DFT results

formula; space group; case; functional; remark; result
R3m-structured InGaZnO₄ with 7.7×10²⁰ Lu atoms per cubic centimeter in place of 6.25% of its Zn atoms; -; crystal with separate Ga and Zn layers, neutral dopants in a periodic supercell, undoped r2SCAN lattice parameters, without SOC; TASK on r2SCAN geometries; the same calculation in HSE06 missed its lab check; "EF relative to the VB edge 3.632 eV; upward shift of the absorption onset energy 0.963 eV; m*e,opt 0.403 m0; unscreened Drude plasma energy 1.62 eV"
otherwise H-saturated Si(110) surface; -; band of the bend of SiH bonded to three Si (4 modes per cell) at the reacting site before the step BH3(g) → BH2* + H* (at two bonded surface atoms (bare Si and bare Si)), cell area 1.3 nm²; DFT-PBEsol; -; intensity-weighted band center in the harmonic approximation 588 cm⁻¹
GaN; -; v_N–P_N, ground-state structure at each charge state q; DFT (r2SCAN); not checked against measurements; "relaxation volume (charge state +1, electron reservoir at the VBM) 13.3 Å³; relaxation volume in charge state +1 with the Fermi level at the conduction band minimum 19.0 Å³; dE_f/dε_∥ ((001) biaxial strain, tension positive, charge state +1, EF = E_VBM) -230 meV/%; strain sensitivity of the defect formation energy under [100] uniaxial tensile stress, signed minimum over orientations (q = +1, Fermi level at VBM) -107 meV/%; strain coefficient of the formation energy (tension positive) for uniaxial loading along [100] with free lateral relaxation, most positive over orientations, charge +1, Fermi level at EV -43 meV/%"
GeH₄ adsorbed on a freestanding graphene sheet; -; 0.77 intact molecules per nm²; r2SCAN+rVV10; not checked against measurements; Ead (negative values indicate attraction to the surface) -0.21 eV
polar orthorhombic ZrO₂ (Pca2₁) with N on 3.12% of anion sites, charge-compensated by vacancies on 1.56% of O sites; -; single-domain (111)-oriented film, 0% biaxial strain, Zr₃₂O₆₁N₂ supercell, axis 1 along the long axis, axis 3 along the polarization referenced to fluorite; DFT (LDA); not checked against measurements; "piezoelectric stress coefficient e33 -1.43 C m⁻²; piezoelectric stress coefficient e31 -0.88 C m⁻²; piezoelectric stress coefficient e32 -1.48 C m⁻²; piezoelectric stress coefficient e15 -0.12 C m⁻²; piezoelectric stress coefficient e24 0.75 C m⁻²"
bare Mo(110) surface; -; "MoOF4 adsorbed on a full inhibitor layer of (dimethylamino)trimethylsilane (bound by SiMe3(NMe2) → SiC5H14N* + ½ H2; 2.0 per nm²), less one molecule per cell,, 1.54 nm² surface unit cell, gas-phase pressure of 10 Pa"; transition-state theory on rev-vdW-DF2//r2SCAN+rVV10; "not checked against measurements; its electronic state is in doubt; with estimated vibrations"; log10 of the equilibrium fractional coverage by the intact molecule at 400 °C, ignoring reactions 0.0
elementary step CH₃CCHCCH₂* → CH₃CCHCCH* + H* at the Al/Co-terminated (110) surface of CoAl; -; -; harmonic transition-state theory on optB88-vdW//rev-vdW-DF2; the same calculation in rev-vdW-DF2 missed its lab check on barriers; "log₁₀ of the forward rate constant kf (s⁻¹) at 200 °C 11.3; log₁₀ of the forward rate constant kf (s⁻¹) at 300 °C 11.7; log₁₀ of the forward rate constant kf (s⁻¹) at 400 °C 11.9; log10 of the site-normalized backward rate constant in s⁻¹ at unit coverages, 300 °C 5.0"
gas-phase ion-pair formation e⁻ + (CH2SiH2)3 → C3H11Si3⁺ (SMILES [CH]1[SiH2]C[SiH2]C[SiH2]1) (rearranged) + H⁻ + e⁻; -; parent molecule: 1,3,5-trisilacyclohexane; r2SCAN-D4//ωB97X-D3(BJ); not checked against measurements; reaction threshold energy from thermochemistry at 0 K 9.27 eV
surface reaction PtCl₂* → PtCl* + Cl* on the Si-terminated PtSi(011) surface (axes b < a < c); -; -; optB88-vdW//rev-vdW-DF2; this method puts whole depositions too far uphill; reaction energy for separately adsorbed reactants and products -0.61 eV
interstitial oxygen in amorphous indium gallium zinc oxide (In:Ga:Zn = 5:1:6); -; site geometry at q = 0: peroxide, O(1)–Zn 2.04 Å, O(1)–In 2.22 Å, O(2)–In 2.36, 2.44, 2.47 Å, EF = EC, ½O₂ reference; hybrid DFT (HSE06); "a learned potential made the glass; not checked against measurements, and a related check on crystals missed; one site in one model; includes a lasting rearrangement of the glass"; defect formation energy, q = -2 -0.72 eV
zinc-blende GaAs; F-43m; P on Ga's site, charge +1, spin 1/2, about C3v symmetry, nucleus: As with 1 P at 2.46 Å and 3 Ga at 2.48 to 2.49 Å, with the most spin, mean of 3 alike; PBEsol on HSE06 geometries; -; "quadrupole coupling constant e²qQ/h of ⁷⁵As 126 MHz; Voronoi atomic spin population ρ 0.133 electrons"
amorphous Ga-Zn oxide (Ga:Zn = 1:5); -; "O atom (bonded to 4 Zn; 3.89 Å from the defect) at an O vacancy (charge 0; the missing O was bonded to 4 Zn; nearest metals Zn at 1.5 Å, Zn at 1.6 Å, Zn at 2.3 Å, Zn at 2.4 Å and Zn at 3.6 Å)"; HSE06 on r2SCAN geometries; "such values missed their lab check; a learned potential made the glass"; ¹⁷O quadrupolar coupling constant C_Q 2.01 MHz
gas-phase reaction HCN → CN + H; -; -; r2SCAN-D4//PBE0-D3(BJ); -; reaction enthalpy at 298 K 519.9 kJ mol⁻¹
GeH₂(NH₂) → GeH₂ + NH₂ (gas phase); -; -; r2SCAN-D4//ωB97X-D3(BJ); not checked against measurements; bond dissociation energy at 0 K 2.64 eV
bare Ru(0001) surface; -; "reaction C4H9S* → C4H9* + S* at a full inhibitor layer of butanethiol (bound by BuSH → C4H9S* + ½ H2; 5.7 per nm²), 1.57 nm² supercell"; optB88-vdW//r2SCAN+rVV10; "r2SCAN+rVV10 missed its lab check on layers' densities and losses; the products may lie far above their lowest places"; ΔEr (products adsorbed on the surface) 0.22 eV
amorphous Si3N4 with 4.3 F and 4.3 NH per nm²; -; etch step (*N)3SiF + COF2(g) → (*N)2SiF2 + *N(COF) (COF2 breaking the Si-N back bond), at the Si that starts bonded to F at 1.58, N at 1.73, N at 1.77 and N at 1.80 Å, whose 1.77 Å bond breaks, 1.16 nm² cell; r2SCAN+rVV10; "one patch of a glass that a learned potential made; one site of one small amorphous model; the surface is metastable, as it has a lower form"; "Si-F distance at the transition state (a bond that the reaction forms) 2.02 Å; N-C distance at the transition state (a bond that the reaction forms) 1.42 Å; scissile F–C bond length in the transition structure 1.66 Å; scissile Si–N bond length in the transition structure 1.95 Å; lower bound on the wavenumber of the unstable (imaginary) mode at the TS 305 cm⁻¹"